crystal; space group; system; functional; remark; result
Sc2Si3; Fdd2; -; r²SCAN; -; electronic DOS in a window of about ±0.2 eV centered on the Fermi energy 0.353 states/eV per atom
ZnPt4Cd3; I4/mmm; -; HSE12; -; electronic DOS in a window of about ±0.2 eV centered on the Fermi energy 0.171 states/eV per atom
Zn2CuNiAu2Ti2; P-4m2; -; vdW-DF3-opt1; -; electronic DOS in a window of about ±0.2 eV centered on the Fermi energy 0.667 states/eV per atom
CuLaAs; P6_3/mmc; in the LaAgAs lattice; r2SCAN+D3(BJ); -; electronic DOS in a window of about ±0.2 eV centered on the Fermi energy 0.894 states/eV per atom
Ga2Pd; Fm-3m; -; r²SCAN; -; "electronic DOS in a window of about ±0.2 eV centered on the Fermi energy 0.353 states/eV per atom; mean Fermi velocity ⟨v_F⟩ 11.61 10⁵ m/s; VRH shear modulus G 16.41 GPa; Young's modulus (Voigt–Reuss–Hill average) 46.93 GPa; c11 126.9 GPa; c12 103.4 GPa"
KRhF6; R-3; -; GGA-PBEsol; -; "electronic DOS in a window of about ±0.2 eV centered on the Fermi energy 0.847 states/eV per atom; near-E_F spin polarization -99.99 %; largest local spin magnetic moment μ_spin 1.026 μB"
Ge2STe3; Cm; biaxial ε_∥ = +0.8%, (001) plane; rVV10; doubtful: a label or description may not fit the structure that was computed; "electronic DOS in a window of about ±0.2 eV centered on the Fermi energy 0.412 states/eV per atom; energy difference ΔE with respect to the unstrained lattice 0.603 meV per atom; average in-plane stress (σ_xx + σ_yy)/2 (tensile > 0) 0.378 GPa"
Zn2Pt2LaMg; P-3m1; -; HSE; -; "electronic DOS in a window of about ±0.2 eV centered on the Fermi energy 0.273 states/eV per atom; VRH shear modulus G 37.97 GPa; Young's modulus (Voigt–Reuss–Hill average) 100.8 GPa; c11 171.6 GPa; c12 99.66 GPa; c13 53.59 GPa"
Sc4P3Se; Pm-3m; in the Sc4As3Se lattice; HSE12s; -; electronic DOS in a window of about ±0.2 eV centered on the Fermi energy 0.187 states/eV per atom
MgLaPd2Ge; I-4m2; -; r²SCAN; -; "electronic DOS in a window of about ±0.2 eV centered on the Fermi energy 0.641 states/eV per atom; directionally averaged bare plasma frequency 4.198 eV; in-plane Drude plasma frequency 4.682 eV; unscreened plasma frequency along c 3.005 eV; ⟨ρλ⟩ (orientational average) 13.83 10⁻¹⁶ Ω m²; ρ_0λ within the basal plane 11.07 10⁻¹⁶ Ω m²"
PdPtMg2; I4/mmm; -; r²SCAN; -; "electronic DOS in a window of about ±0.2 eV centered on the Fermi energy 0.233 states/eV per atom; mean Fermi velocity ⟨v_F⟩ 10.23 10⁵ m/s; directionally averaged bare plasma frequency 6.879 eV; in-plane Drude plasma frequency 6.309 eV; unscreened plasma frequency along c 7.896 eV; ⟨ρλ⟩ (orientational average) 12.02 10⁻¹⁶ Ω m²"
TaW2; Cmmm; -; OFR2; -; electronic DOS in a window of about ±0.2 eV centered on the Fermi energy 0.433 states/eV per atom
InGa3BAs5; R3m; -; GGA-PBEsol; -; electronic DOS in a window of about ±0.2 eV centered on the Fermi energy 0.035 states/eV per atom
Rh3CuGa2; P-3m1; -; HSE; -; electronic DOS in a window of about ±0.2 eV centered on the Fermi energy 0.293 states/eV per atom
Nb3Co2Cu; P-3m1; -2% uniaxial strain along [11-20]; r2SCAN+rVV10; -; "electronic DOS in a window of about ±0.2 eV centered on the Fermi energy 0.788 states/eV per atom; energy difference ΔE with respect to the unstrained lattice 3.723 meV per atom; uniaxial stress σ (positive in tension) -4.223 GPa"
ZnRh2Mo; I4/mmm; in the TaRh2Zn lattice; M11-L; -; "electronic DOS in a window of about ±0.2 eV centered on the Fermi energy 0.897 states/eV per atom; mean Fermi velocity ⟨v_F⟩ 2.394 10⁵ m/s"
AgPtSr6; Amm2; -; AM05; -; electronic DOS in a window of about ±0.2 eV centered on the Fermi energy 0.819 states/eV per atom
GaCo3Mg2; R-3m; biaxial ε_∥ = +2%, (0001) plane; PBEsol+SOC; -; "electronic DOS in a window of about ±0.2 eV centered on the Fermi energy 0.946 states/eV per atom; largest local spin magnetic moment μ_spin 1.318 μB; magnitude of the largest atomic orbital magnetic moment 0.095 μB"
TaGe2; P6422; on the lattice of TaSi2; HSE; doubtful; electronic DOS in a window of about ±0.2 eV centered on the Fermi energy 0.283 states/eV per atom
RuTi2ScN; I4/mcm; -; MS0; -; electronic DOS in a window of about ±0.2 eV centered on the Fermi energy 0.898 states/eV per atom
SnCu4Ag; F-43m; -; DFT-LDA; -; electronic DOS in a window of about ±0.2 eV centered on the Fermi energy 0.384 states/eV per atom
NbMoN; P4/nmm; +2% biaxial strain in the (001) plane, other dimensions held; vdW-DF3-opt2; -; "electronic DOS in a window of about ±0.2 eV centered on the Fermi energy 0.341 states/eV per atom; energy difference ΔE with respect to the unstrained lattice 21.53 meV per atom; average in-plane stress (σ_xx + σ_yy)/2 (tensile > 0) 13.46 GPa"
Bi4Sn2CdBe; I-4; -; r²SCAN; -; electronic DOS in a window of about ±0.2 eV centered on the Fermi energy 0.067 states/eV per atom
TiYP2; R-3m; -; WC; -; "electronic DOS in a window of about ±0.2 eV centered on the Fermi energy 0.557 states/eV per atom; mean Fermi velocity ⟨v_F⟩ 4.059 10⁵ m/s"
Si2Ge3C; Imm2; +1% biaxial strain in the (001) plane, other dimensions held; GGA-PBEsol; -; "electronic DOS in a window of about ±0.2 eV centered on the Fermi energy 0.049 states/eV per atom; energy difference ΔE with respect to the unstrained lattice 2.491 meV per atom; average in-plane stress (σ_xx + σ_yy)/2 (tensile > 0) 2.207 GPa"
Zn4HfY3; P4/mmm; -; GGA-PBEsol; -; "electronic DOS in a window of about ±0.2 eV centered on the Fermi energy 0.986 states/eV per atom; VRH shear modulus G 35.96 GPa; Young's modulus (Voigt–Reuss–Hill average) 93.44 GPa; c11 102.0 GPa; c12 65.24 GPa; c13 63.77 GPa"
Mo3CrZrHf; R3m; -; GGA-PBEsol; -; electronic DOS in a window of about ±0.2 eV centered on the Fermi energy 0.580 states/eV per atom
CoSc4; I4/m; -; WC; -; electronic DOS in a window of about ±0.2 eV centered on the Fermi energy 1.242 states/eV per atom
PbHgCu2Se4; I-42m; -; BLYP; -; electronic DOS in a window of about ±0.2 eV centered on the Fermi energy 0.294 states/eV per atom
TiLaSi; P4/nmm; -; LAK; -; electronic DOS in a window of about ±0.2 eV centered on the Fermi energy 1.202 states/eV per atom
Au2HfSr; P4/mmm; -; DFT-LDA; -; electronic DOS in a window of about ±0.2 eV centered on the Fermi energy 0.765 states/eV per atom
CoRhCaP2; I-4m2; -; MS-PBEl; -; "electronic DOS in a window of about ±0.2 eV centered on the Fermi energy 0.449 states/eV per atom; near-E_F spin polarization 32.42 %; largest local spin magnetic moment μ_spin 0.980 μB"